First-principles data

Calculations on the point defect Sb_{P} in hexagonal HfZrAsP (P63mc, no. 186) (sublattice concentration 1/8) with r²SCAN yield a ΔE_sub of 2.69 eV.
Calculations on the neutral point defect V_{In} in monoclinic ScInGaN3 (Cc, no. 9) (36-atom cell, μ_i = μ_i(pure element)) with DFT-LDA (remark: doubtful: it includes the strain energy of another functional's geometry) yield an E_form of 6.93 eV.